First-principles data

- V2GdK2RbO8 in #164: r²SCAN (remark: has imaginary modes; without LO-TO splitting) ω_max(Γ) 957 cm^-1
- MgSnTeO6 in P-31c, at 300 K: r²SCAN lattice contribution to the thermal conductivity 22 W/m·K, isotopically pure κ_ph 22 W/m·K, polycrystalline lattice thermal conductivity (100 nm grain size) 11 W/m·K, lattice thermal diffusivity 8.0 mm²/s, C_V per unit volume 2.69 MJ/(m³ K), anharmonic linewidth/frequency (heat-capacity-weighted, %) 0.73
- KNOF2 in #62: r²SCAN isochoric specific heat capacity (298 K) 0.979 J g⁻¹ K⁻¹
- rhombohedral GaF3: r²SCAN √⟨u_c²⟩ of Ga at 298 K 0.068 angstrom, root-mean-square displacement of gallium perpendicular to the c axis at 298 K 0.071 angstrom, √⟨u_c²⟩ of F at 298 K 0.099 angstrom, root-mean-square displacement of fluorine perpendicular to the c axis at 298 K 0.096 angstrom